DFT results

CdInLaPt2 (#119), element: La / PBEsol, harmonic / La RMS thermal displacement per Cartesian direction at 298 K from PBEsol 0.103 Å
CoGe3La (#107), element: La / PBEsol, harmonic / La RMS thermal displacement per Cartesian direction at 298 K from PBEsol 0.078 Å